methylated a-SiO2 (SiOCH model) with 2.8 Si-CH3 and 1.4 OH per nm², reaction O-[C3H9Si]* + SiH2(NEt2)2 → O-SiH2(NEt2)* + [C3H9Si]NEt2 (SiH2(NEt2)2 = bis(diethylamino)silane) at a full inhibitor layer of (dimethylamino)trimethylsilane (bound by SiMe3(NMe2) + H* → SiC3H9* + C2H7N; 0.7 per nm²), supercell area of 1.45 nm² by r2SCAN+rVV10 (remark: not checked against measurements; an unconfirmed saddle; one patch of a glass that a learned potential made; the slab may have a lower form) -> ETS relative to the separated reactants 1.03 eV, activation barrier relative to the adsorbed state 1.80 eV
diamond cubic Si (space group Fd-3m), Sn on Si's site next to a vacancy of Si, net spin 2 μB at charge 0 and 1 μB at charge -1 by DD-r2SCAN + one-dimensional multiphonon theory with HSE06 coupling (remark: it has rearranged away from the named sites; the spin is unsure; other routes probably dominate; such values missed their lab check badly, and real capture can be far faster) -> σn (direct multiphonon, 300 K, q = 0) 6.5e-24 cm²
antiparallel SnSe2 homobilayer with an interlayer registry midway between AbC AcB and AbC BaC, biaxially strained by -4%, stacking written from the bottom layer up, anion sites capitalized by DFT-LDA (remark: not checked against measurements) -> energy referenced to the AbC AcB stacking order 21.51 meV per unit cell, interlayer gap Δz between the interfacial atomic planes 3.014 angstrom
initially pristine α-Al2O3(0001) after substitution of 2 F for each of 2.9 O atoms per nm², reaction O(surface) + 2 HF(g) → 2 F(surface) + H2O(g), cell area 1.37 nm² by rev-vdW-DF2//r2SCAN+rVV10 (remark: not checked against measurements) -> avg. reaction energy, zero to current coverage -2.74 eV, mean energy of reaction for raising the coverage from 0.7 per nm² to this value -2.83 eV
vacancy-compensated Ca-doped wurtzite Al0.75Sc0.25N (Ca on 18.8% of cation sites, vacancies on 6.25% of N sites), 0 GPa, Al27Sc12Ca9N45 quasirandom supercell, single configuration by r2SCAN+rVV10 -> static dielectric tensor component ε11 = ε22 at constant strain (3 ∥ c) 11.09, εzz (static, z ∥ c) at constant strain 18.71
amorphous In-Ga oxide (In:Ga = 2:1), Ga atom (bonded to 4 O; 2.69 Å from the defect) at interstitial H (charge -1; as H on metal; nearest metals In at 1.9 Å, In at 2.0 Å, In at 2.4 Å, Ga at 2.7 Å and Ga at 3.2 Å) by r2SCAN meta-GGA (remark: such values missed their lab check; a learned potential made the glass; usually not the lowest form at this charge) -> ⁷¹Ga quadrupole coupling constant (C_Q) 21.5 MHz, quadrupole asymmetry parameter η 0.31
rutile TiO2 with 2 Sc for Ti and 1 O vacancy in 8 formula units, lowest arrangement found, (101) film clamped to the lattice of RuO2, space group P1 by DFT-LDA (remark: not checked against measurements) -> strain energy E_strain relative to the zero-stress cell 45.9 meV per formula unit, average in-plane stress σ_avg (> 0 for tension) -8.8 GPa, film in-plane strain set through the basal cell parameter (positive in tension) -3.60 %, film in-plane strain set through cell parameter c (positive in tension) 1.79 %
bcc Mo(211) with an ordered adlayer of one H atom per primitive surface cell, primitive surface cell by r2SCAN + Boltzmann transport (remark: this method missed its lab check; the layer's order was imposed; the layer has no moiré or disorder to scatter from) -> surface diffuseness 1 − p (0 = fully specular) 0.406, resistivity size-effect coefficient per surface, Δρ × t, thick-film limit, average over current directions 4.66 μΩ cm nm, resistivity increase due to surface scattering times film thickness, per surface, for thick films carrying current along [1-1-1] 4.06 μΩ cm nm, resistivity increase due to surface scattering times film thickness, per surface, for thick films carrying current along [01-1] 5.26 μΩ cm nm